## CsGeAsCl6 in P312, #149
r²SCAN + spin-orbit coupling results
valence-band spin splitting: 8 meV
spin-orbit-induced spin splitting in the conduction band: 7 meV
spin-splitting coefficient α_CB: 0.14 eV Å

## K2SrOsO6 in I4/m, #87
r²SCAN results
E_f: -1.83 eV/atom

## SrAc2H8 in Immm, #71
HSE06 results
calculated minimum direct band gap: 3.54 eV
calculated E_g (with SOC): 2.41 eV
calculated smallest same-k valence-to-conduction gap with SOC: 3.52 eV

## PbHg2ZnF8 in P2/m
r²SCAN results
calculated minimum direct band gap: 3.20 eV
calculated E_g (with SOC): 2.57 eV

## K2WO2F4 in C2/m
r²SCAN shifted to the HSE06 gap results
refractive index in the long-wavelength limit: 1.69
ion-clamped dielectric constant: 2.86
RI at 589 nm: 1.72
double refraction at long wavelengths: 0.351
double refraction for 589 nm light: 0.389
V-number: 33

## Ti3CrGa2C2 in P3m1, #156
r²SCAN results
Ti 3d partial density of states at the Fermi level per eV per Ti atom: 0.50
Cr 3d partial density of states at the Fermi level per eV per Cr atom: 0.70
Ga 4s partial density of states at the Fermi level per eV per Ga atom: 0.016
Ga 4p partial density of states at the Fermi level per eV per Ga atom: 0.13
C 2p partial density of states at the Fermi level per eV per C atom: 0.034

## Ca3Ag2Zn in Cmmm, #65
r²SCAN results
cell volume per atom: 24.8 Å3/atom

## CaYCuTe3 in P2_1/m, #11
r²SCAN+rVV10 results
C44: 20.4 GPa
C55: 19.6 GPa
C66: 31.6 GPa
C15: -2.8 GPa
C25: -2.3 GPa
C35: 2.8 GPa

## Y8CuGe5 in I-4, #82
r²SCAN results
n(Ge 4p) per atom summed over filled states: 3.2
DOS-weighted average of E − E_F over occupied Ge 4p states: -1.93 eV

## Sr2ZnGa3Ge4 in P-4m2
r²SCAN results
shear modulus G: 27.7 GPa
E: 72.1 GPa
ν: 0.30
ρ: 5.74 g/cm^3
bulk modulus under hydrostatic loading: 61.0 GPa
A_U: 1.4

## LiCa4F10 in C2/m, #12
r²SCAN shifted to the HSE06 gap results
refractive index in the long-wavelength limit: 1.50
ion-clamped dielectric constant: 2.25
RI at 589 nm: 1.52
double refraction at long wavelengths: 0.163
double refraction for 589 nm light: 0.204
V-number: 26

## Sc5PdIn4 in P4/mmm, #123
r²SCAN results
avg. Im ε_inter for λ from 800 to 2500 nm: 27

## AcWO4F in C2/m
r²SCAN results
V_zz at the Ac nucleus: -20.3 ×10²¹ V/m²
electric field gradient asymmetry η at the actinium nucleus: 0.13
V_zz at the W nucleus: 15.5 ×10²¹ V/m²
electric field gradient asymmetry η at the tungsten nucleus: 0.36
V_zz at the F nucleus: -1.69 ×10²¹ V/m²
electric field gradient asymmetry η at the fluorine nucleus: 0.70

## Mg2MnRh3 in Cmmm, #65
r²SCAN results
maximum ρλ over the transport axes: 23.5 ×10⁻¹⁶ Ω m²

## C20H12Cd3N2O12 in P-1
r²SCAN+rVV10 results
n(N 2p) per atom summed over filled states: 3.7
VBM-referenced center of mass of the occupied N 2p partial DOS: -5.48 eV
n(H 1s) per atom summed over filled states: 0.6
VBM-referenced center of mass of the occupied H 1s partial DOS: -5.89 eV
n(Cd 4d) per atom summed over filled states: 10
VBM-referenced center of mass of the occupied Cd 4d partial DOS: -6.95 eV

## Cd2CoNpO6 in P2_1/c, #14
r²SCAN+U shifted to the HSE06 gap results
refractive index (589 nm, 61° from c): 2.40
n(589 nm) at 26° from the a axis: 2.45
refractive index along the b axis at 589 nm: 2.45

## VCrFeAl in F-43m
r²SCAN results
remark: metallic, and in good metals electrons carry most of the heat
B/G ratio: 1.56
longitudinal speed of sound: 6.97 km/s
shear wave velocity: 4.09 km/s
v_m: 4.54 km/s
Debye temperature: 583 K
κ_min: 1.6 W m-1 K-1

## Y3PtIn3Sn2 in P-62m
r²SCAN results
bare Drude plasma energy: 3.47 eV
lowest bare plasma energy over all polarisations: 3.04 eV
position of the lowest plasmon resonance: 13.12 eV
total solar absorptance of an opaque surface: 48 %
light transmittance τ_v of a 10 nm layer: 19 %
spectral extent of optical hyperbolicity: 0.00 eV

## TiSnS4 in P2/m, #10
r²SCAN+rVV10 results
C44: 9.9 GPa
C55: 9.6 GPa
C66: 43.2 GPa
C15: -2.1 GPa
C25: 2.9 GPa
C35: 0.0 GPa

## La2FeRuSi2 in P-4m2, #115
r²SCAN results
mean Bader charge on lanthanum atoms: 1.23 e
mean Bader charge on iron atoms: -0.27 e
mean Bader charge on ruthenium atoms: -1.16 e
mean Bader charge on silicon atoms: -0.52 e

## ZrPd9Ga2 in P4/mmm, #123
r²SCAN results
E_f: -0.61 eV/atom

## Pd8Sb2As in C2/m, #12
r²SCAN results
ε_2^inter(3 eV): 10
ε_2^inter(5 eV): 6.9

## Y2MgGa in P4/mmm, #123
r²SCAN results
shortest Y–Ga bond length: 3.11 Å
shortest Y–Mg bond length: 3.27 Å

## RbK(NH2)2 in Pm, #6
r²SCAN+rVV10 results
in-plane m_e*: 0.43 m_0
m_e* (DOS): 0.43 m_0
effective density of states for electrons at T = 300 K: 7.1e+18 cm⁻³
E_CB2 − E_CB1: 1.65 eV
valence-band hole effective mass: 1.9 m_0
in-plane hole effective mass: 1.3 m_0

## Y6P5Br in C2/m, #12
r²SCAN results
small-sphere absorption in water over the 400–700 nm range: 8.6 μm²/μm³
small-sphere absorption in water over the 700–1350 nm range: 18 μm²/μm³

## double perovskite strontium copper tellurate
r²SCAN shifted to the HSE06 gap results
absorption threshold for vertical transitions at α = 1 μm⁻¹: 3.68 eV
calculated absorption onset relative to the band gap: 0.15 eV
absorption threshold for vertical transitions at α = 10 μm⁻¹: 3.77 eV
α_dir(589 nm): 0.00 per μm
ideal solar cell efficiency for a 0.5 μm thick absorber with direct absorption only: 0.6 %

## Ti3Rh4Al8 in Fm-3m, #225
r²SCAN results
C11: 267 GPa
C12: 106 GPa
C44: 113 GPa

## Sc4Ni2Pt in R-3m, #166
r²SCAN results
maximum ρλ over the transport axes: 15.3 ×10⁻¹⁶ Ω m²

## MoPt6Al in P4/mmm, #123
r²SCAN results
total magnetic moment per atom: 0.15 μ_B/atom

## Y2RuIn3 in P63/mmc
r²SCAN results
ε_2^inter(3 eV): 16
ε_2^inter(5 eV): 9.6

## Ca2Pt6Ge3 in P-62m, #189
r²SCAN results
Ca 3d partial density of states at the Fermi level per eV per Ca atom: 0.21
Pt 5d partial density of states at the Fermi level per eV per Pt atom: 0.35
Ge 4s partial density of states at the Fermi level per eV per Ge atom: 0.047
Ge 4p partial density of states at the Fermi level per eV per Ge atom: 0.37

## CuMnIn2Te4 in I-42m
r²SCAN+rVV10 results
absolute value of the nuclear quadrupole coupling constant of manganese: 21.5 MHz
highest Mn NQR frequency: 6.44 MHz
V_zz at the In nucleus: -1.70 ×10²¹ V/m²
electric field gradient asymmetry η at the indium nucleus: 0.00
absolute value of the nuclear quadrupole coupling constant of indium: 31.7 MHz
highest In NQR frequency: 5.28 MHz